compound & space group & system & theory & result \\
\hline
tetragonal W3Al4 & I4/mmm, tetragonal & - & r2SCAN meta-GGA & mean atomic volume 15.3 Å³/atom \\
rhombohedral Ba6AgN & R-3, rhombohedral & neutral H interstitial, 32-atom cell, from the pure elements & PET-MAD-S 1.6 (machine-learned potential) & ΔE_f -0.87 eV \\